DFT results

MgCsN$_3$O$_6$ in No. 146
functional: DFT-PBEsol
Hill shear modulus: 15.69 GPa
aggregate Young's modulus Y (VRH): 40.27 GPa
elastic tensor component C$_{11}$: 50.84 GPa
elastic tensor component C$_{12}$: 19.40 GPa
elastic tensor component C$_{13}$: 19.07 GPa

CuCrTe$_4$ in No. 10, +3% biaxial strain in (100), no Poisson relaxation
functional: hybrid DFT (HSE06)
net magnetic moment μ: 0.5 μB per atom

ordered In$_{0.25}$Al$_{0.25}$Ga$_{0.5}$P$_{0.75}$As$_{0.25}$ in No. 6
functional: PET-OMat-S (machine-learned potential)
ΔE$_f$: -0.4 eV per atom

ordered GaP$_{0.75}$As$_{0.25}$ in No. 156
functional: DFT (r2SCAN)
computed energy gap: 1.4 eV
observed: GaP0.75As0.25 (alloy, F-43m): band gap = 2.12 eV (300 K, indirect, single-crystal epitaxial film, optical measurement)